{"formula": "Sr2Nb2O5", "sg": "I4/mmm, no. 139", "xc": "r²SCAN", "formation energy [eV per atom]": -2.9}
{"formula": "Sr9Nb7O24", "sg": "R-3, no. 148", "xc": "r²SCAN", "modulus of rigidity (G) [GPa]": 75, "Young's modulus [GPa]": 195}
{"formula": "Hf2Ni5N", "sg": "P2_1/m, no. 11", "xc": "the learned potential PET-OMATPES, at its own relaxed structure and not DFT's", "volume V after geometry optimisation with a machine-learned force field [Å³ per atom]": 11.96, "formation energy ΔEf with structures relaxed and evaluated by a machine-learned interatomic potential [eV per atom]": -0.655, "energy relative to competing phases from a machine-learning potential at its own optimized geometries [meV/atom]": 99}
{"formula": "K3Cu4Te4", "sg": "P6_3/mmc, no. 194", "xc": "HSE06+D3", "mean atomic volume [Å³ per atom]": 29}
{"formula": "CuAl2S4", "sg": "Fd-3m, no. 227", "xc": "r²SCAN", "formation energy [eV per atom]": -1.0}
{"formula": "scandium(III) telluride (Sc2Te3)", "sg": "Fddd, no. 70", "case": "(001) slab", "xc": "r2SCAN+rVV10", "ionisation energy [eV]": 5.2}
{"formula": "TlMg2OsO6", "sg": "R3, no. 146", "xc": "HSE06", "mean atomic volume [Å³ per atom]": 11}
{"formula": "LaMg2GaO5", "sg": "P2_1/c, no. 14", "xc": "r²SCAN", "formation energy [eV per atom]": -2.8}